crystal, space group, system, experimental value, method, remark, result
SbAuF₆, "Fm3̄m, No. 225", -, -, SevenNet-l3i5 (machine-learned potential), without LO-TO splitting, highest Γ-point phonon frequency 569 1/cm
HfZrVS6, P312, -, -, rMGGAC, -, maximum atom-resolved spin moment 1.098 μB
AlB2-type chromium diboride, "P6/mmm, No. 191", -, formation enthalpy -30 kcal/mol (hexagonal), TM, -, formation enthalpy -0.41 eV atom⁻¹
Pb₄Fe₃O₈I, "P4/mmm, No. 123", at 3 GPa, -, PBEsol, -, calculated VBM–CBM gap 0.00 eV